Formula  Symmetry  Method  Remark  Excess enthalpy over a mechanical mixture of Fm-3m ZrPd2Sn and Fm-3m ZrAg2Sn [meV per atom]
cubic Zr4Ag3Pd5Sn4  P-43m  rVV10  doubtful: it includes the strain energy of another functional's geometry  -24.07